| crystal | space group | case | theory | P Bader charge q (ground state) [e] | shift in the QTAIM atomic charge of P from its value in the defect-free crystal [e] |
|---|---|---|---|---|---|
| zinc-blende InP | F-43m | Ag on In's site, charge -2, atom: P with 1 Ag at 2.47 Å and 3 In at 2.52 Å, 2.5 Å from the defect | r²SCAN | -0.72 | 0.10 |